IrO2 (P4_2/mnm), rutile-type structure, shear on (110) along [001], other stresses relaxed by r²SCAN -> Ir-O bond length (most elongated bond of this type) under a shear strain of 17.5% 2.012 Å, Ir-O bond length (most elongated bond of this type) under a shear strain of 21% 2.036 Å, Ir-O bond length (most elongated bond of this type) under a shear strain of 24.5% 2.064 Å, Ir-O bond length (most elongated bond of this type) under a shear strain of 28% 2.099 Å